Simulation summary

compound, symmetry, case, method, defect formation energy [eV]
Pb5S4Se, C2/m, "V_S⁰ defect (site 2 of 2), relative to the pure elements, supercell of 30 atoms", DFT-PBEsol, 2.1